Crystal, Space group, System, Method, Remark, Result
Ag₆Al, -, "film, in (101) orientation,, about 9 Å thick ({771} on the underlying cubic axes)", GGA-PBEsol, doubtful, density of electronic states g(E) within roughly 0.2 eV on either side of the Fermi level 0.311 states/eV per atom
MoSi2, Pnma, "(001) surface, 4.2 Å film", r2SCAN meta-GGA, -, density of electronic states g(E) within roughly 0.2 eV on either side of the Fermi level 0.325 states/eV per atom
Y2PdGe2, P4/mbm, "(100) surface, 6.8 Å film", r2SCAN meta-GGA, doubtful, density of electronic states g(E) within roughly 0.2 eV on either side of the Fermi level 0.434 states/eV per atom
dihafnium silicide, -, "film, in (101̄0) orientation,, about 12 Å thick, with Zr for the outermost Hf", r2SCAN meta-GGA, -, density of electronic states g(E) within roughly 0.2 eV on either side of the Fermi level 0.663 states/eV per atom
Pd₂AgSn, Fm3̄m, -, r2SCAN meta-GGA, -, density of electronic states g(E) within roughly 0.2 eV on either side of the Fermi level 0.368 states/eV per atom; average Fermi velocity 9.767 10⁵ m/s
Pd₃Se(110) surface, Cmcm, 13.6 Å film, r2SCAN+SOC, -, density of electronic states g(E) within roughly 0.2 eV on either side of the Fermi level 0.552 states/eV per atom
MnGa₃(100) surface, P4₂/mnm, 15.4 Å film, r2SCAN meta-GGA, doubtful, density of electronic states g(E) within roughly 0.2 eV on either side of the Fermi level 0.309 states/eV per atom; degree of spin polarisation around EF 19.12 %; largest atomic spin magnetic moment 4.167 μB
VPt₈(110) surface, I4/mmm, 17.6 Å film, HSEsol, -, density of electronic states g(E) within roughly 0.2 eV on either side of the Fermi level 0.783 states/eV per atom